Crystal	Space group	Theory	Partial DOS of W 5d states at E$_F$ per eV and W atom	Partial DOS of Co 3d states at E$_F$ per eV and Co atom	Partial DOS of Al 3p states at E$_F$ per eV and Al atom	Partial DOS of C 2p states at E$_F$ per eV and C atom
W$_9$CoAl$_3$C$_3$	P6$_3$/mmc, hexagonal	r²SCAN	0.61	0.78	0.060	0.074